r2SCAN meta-GGA gives K$_2$Ba$_2$Te$_2$O$_9$ in #194 a ΔH$_f$ of -1.98 eV atom⁻¹. r2SCAN+U gives Ca$_2$WO$_5$ in #14 a ΔH$_f$ of -2.93 eV atom⁻¹. r2SCAN meta-GGA predicts that Cu$_8$Ti$_{15}$SbO$_{40}$ in #1 has a ΔH$_f$ of -2.54 eV atom⁻¹. r2SCAN meta-GGA gives thulium monophosphide in #225 a ΔH$_f$ of -1.87 eV atom⁻¹. HSE06 hybrid DFT gives strontium tellurite in #14 a ΔH$_f$ of -1.95 eV atom⁻¹. r2SCAN+U predicts that SrFe$_2$Sb$_2$O$_8$ in #14 has a ΔH$_f$ of -1.74 eV atom⁻¹. r2SCAN meta-GGA predicts that Zr$_5$BN$_4$ in #166 has a ΔH$_f$ of -1.67 eV atom⁻¹. HSE06+D3 predicts that arsenious sulfide in #2 has a ΔH$_f$ of -0.12 eV atom⁻¹. Experiment gives As2S3 (amorphous) a formation enthalpy of -66.9 kJ/mol (298.15 K). HSE06 hybrid DFT gives chalcopyrite copper indium selenide a ΔH$_f$ of -0.59 eV atom⁻¹. When it is measured, the formation enthalpy is -200 kJ/mol, or -0.52 eV/atom. r2SCAN+rVV10 gives TaPdTe5 in Cmcm a ΔH$_f$ of -0.36 eV atom⁻¹. r2SCAN meta-GGA gives CdGaSbTe in R3m a ΔH$_f$ of -0.36 eV atom⁻¹. r2SCAN meta-GGA predicts that BaMg2Si2O7 in Cmcm has a ΔH$_f$ of -3.14 eV atom⁻¹. r2SCAN meta-GGA predicts that Nb3Te in P4/nmm has a ΔH$_f$ of -0.24 eV atom⁻¹. r2SCAN+rVV10 gives La$_2$MgIn$_3$ in #69 a ΔH$_f$ of -0.59 eV atom⁻¹. r2SCAN meta-GGA gives IrSi$_7$O$_{16}$ in #5 a ΔH$_f$ of -2.64 eV atom⁻¹. r2SCAN meta-GGA gives TiW$_8$ in #139 a ΔH$_f$ of -0.06 eV atom⁻¹.